* product complex of the gas-phase protolysis Rh(C2H4)2(acac) + HCl → Rh(C2H4)2Cl + Hacac, singlet; Hacac: acetylacetone (enol), acac: acetylacetonate: PW6B95-D3(BJ)//ωB97X-D3(BJ) (remark: not checked against measurements) enthalpy at 298 K with respect to the infinitely separated reactants -40.7 kJ mol⁻¹
* the reactant complex of the gas-phase reaction Hf(CH3O)3Cp + HOSiH2OSiH2OH → Hf(OSiH2OSiH2OH)(CH3O)2Cp + CH3OH, singlet; second reactant: a molecular model of a pair of neighbouring silanols; surface modeled: silica: PBE0-D3(BJ)//ωB97X-D3(BJ) (remark: not checked against measurements) enthalpy at 298 K with respect to the infinitely separated reactants -70.8 kJ mol⁻¹